Simulation summary

HSE06 run on polar orthorhombic (Pca21) ZrO2 with Ce on 12.5% of the cation sites, stress-free, one quasi-random Zr28Ce4O64 cell (remark: not checked against measurements) finished: mean optical permittivity = 4.80